When orthorhombic CuMg2InSe4 in Pmn21 is calculated with hybrid DFT (HSE06), the formation energy is -0.99 eV/atom.
We ran DFT (r2SCAN) on triclinic MgCd7Zn8Se8S8 in P1 and found that its formation energy is -0.84 eV/atom.
We ran hybrid DFT (HSE06) on Sr2PtTiO6 in I4/m and found that its formation energy is -2.42 eV/atom.
We ran DFT (r2SCAN) on monoclinic Zr2Se2S in C2/m and found that its formation energy is -1.67 eV/atom.
When hexagonal LaPdCd in P-62m is calculated with DFT (r2SCAN), the formation energy is -0.73 eV/atom.
We ran r2SCANh on chalcopyrite CaGeN2 and found that its formation energy is -0.80 eV/atom.
We ran r2SCAN+rVV10 on monoclinic Ho4OsTe in P21/m and found that its formation energy is -0.68 eV/atom.
We ran DFT (r2SCAN) on TmMn6Ge6 in P6/mmm and found that its formation energy is -0.29 eV/atom.